Computed values

When Ti₅NbIr₆ [Immm, no. 71] is calculated with vdW-DF3-opt1, the DOS near EF (about ±0.4 eV) is 0.621 states/eV per atom.

We ran r2SCAN on NiSb₄Te₇ [P3̄m1, no. 164] (at 8 GPa) (remark: doubtful: the average over energy may be far from the value at the Fermi level itself, and can even change the other way) and found that its DOS near EF (about ±0.4 eV) is 0.425 states/eV per atom.

We ran r2SCAN on Ta₈Nb₃ [C2/m, no. 12] (-1% biaxial strain in the (001) plane) and found that its DOS near EF (about ±0.4 eV) is 1.282 states/eV per atom, its total energy per atom referenced to zero strain is 3.145 meV atom⁻¹ and its mean in-plane stress σ∥ (positive = tensile) is -2.689 GPa.

When Re3MoO12 [Pmmm] is calculated with PBEsol, the DOS near EF (about ±0.4 eV) is 0.193 states/eV per atom.

We ran vdW-DF on Sn₂WMoTe₈ [P3m1, no. 156] and found that its DOS near EF (about ±0.4 eV) is 0.381 states/eV per atom.

We ran LDA on Mg2In3MnS8 [R-3m] and found that its DOS near EF (about ±0.4 eV) is 0.313 states/eV per atom, its spin polarisation of the electronic states near the Fermi level is -66.09 % and its maximum spin magnetic moment on a single atom is 2.130 μ_B.

When MoVTe₄ [P3̄m1, no. 164] (+2% biaxial strain in the (0001) plane, other dimensions held) is calculated with rev-vdW-DF2, the DOS near EF (about ±0.4 eV) is 0.343 states/eV per atom, the spin polarisation of the electronic states near the Fermi level is -18.45 %, the maximum spin magnetic moment on a single atom is 0.890 μ_B, the total energy per atom referenced to zero strain is 8.501 meV atom⁻¹ and the mean in-plane stress σ∥ (positive = tensile) is 2.641 GPa.

When Ta8NbV5 [Pm] (-3% uniaxial strain along [100], other dimensions held) is calculated with r2SCAN, the DOS near EF (about ±0.4 eV) is 1.363 states/eV per atom, the total energy per atom referenced to zero strain is 12.06 meV atom⁻¹ and the stress along the uniaxial loading direction (positive for tension) is -8.044 GPa.

We ran rev-vdW-DF2 on Zr₂WTiTe₈ [C2/m, no. 12] (-3% biaxial strain in the (100) plane) and found that its DOS near EF (about ±0.4 eV) is 0.580 states/eV per atom, its total energy per atom referenced to zero strain is 15.37 meV atom⁻¹ and its mean in-plane stress σ∥ (positive = tensile) is -2.949 GPa.

When Ti₄NbMo₃Fe₄ [P2/m, no. 10] (at 8 GPa) is calculated with PBEsol, the DOS near EF (about ±0.4 eV) is 1.060 states/eV per atom.

When Pd5As [C2/m] is calculated with PBEsol, the DOS near EF (about ±0.4 eV) is 0.680 states/eV per atom.

When NbWSe₅ [P2₁/m, no. 11] is calculated with rev-vdW-DF2, the DOS near EF (about ±0.4 eV) is 0.236 states/eV per atom.

When Zr₈Co₂N [C2/m, no. 12] (+2.4% uniaxial strain along [010], other dimensions held) is calculated with vdW-DF (remark: doubtful: the average over energy may be far from the value at the Fermi level itself, and can even change the other way), the DOS near EF (about ±0.4 eV) is 0.981 states/eV per atom.

When Hf₂VTiO₈ [C222, no. 21] is calculated with LDA, the DOS near EF (about ±0.4 eV) is 0.292 states/eV per atom, the spin polarisation of the electronic states near the Fermi level is 87.13 % and the maximum spin magnetic moment on a single atom is 0.874 μ_B.

When TaW3S7Se [P3m1] is calculated with r2SCAN, the DOS near EF (about ±0.4 eV) is 0.184 states/eV per atom.

When BaLa5S8 [I-4] is calculated with HSE06, the DOS near EF (about ±0.4 eV) is 0.476 states/eV per atom, the Hill shear modulus is 24.12 GPa, the Hill-averaged Young's modulus is 65.08 GPa, the C11 is 100.7 GPa, the C12 is 62.26 GPa and the C13 is 51.43 GPa.